DFT results

crystal	space group	method	result
CCl2F3I	Cmce	rVV10	hole mass (harmonic mean over directions) 1.294 m_e
HfTe2	P-3m1	LDA+SOC	density of states within about 0.2 eV of the Fermi level 0.328 states/eV per atom; mean Fermi velocity 5.122 10⁵ m/s